First-principles data

A neutral Zr vacancy in a sheet of ZrCl (36-atom cell) was studied in DFT-PBEsol (remark: doubtful), where its work function equals 4.49 eV. The (010) surface plane of Mg1 Pd6 Zn5 in #65 (6.1 Å thin film) was studied in DFT-PBEsol, where its work function equals 4.59 eV. Within WC, the (110) surface plane of Ge4 Nb1 W1 in #12 (12.4 Å thin film) is found to have a work function of 4.75 eV. A (110) film of ScPtGaAl (about 12 Å thick (on the ordered crystal's own axes)) was studied in DFT-r2SCAN, where its work function equals 3.36 eV. The (010) surface plane of Cu2 Ti1 in #63 (11.3 Å thin film) was studied in DFT-PBEsol, where its work function equals 4.59 eV. The (001) surface of EuIrSn2 in Cmcm (15.0 Å film) was studied in DFT-r2SCAN, where its work function equals 4.01 eV. The (100) surface plane of Co2 Ge2 Y1 in #139 (5.8 Å thin film) was studied in DFT-PBEsol, where its work function equals 4.22 eV. The (010) surface of Zr2S3 in C2/m (16.1 Å film) was studied in BEEF-vdW, where its work function equals 4.42 eV.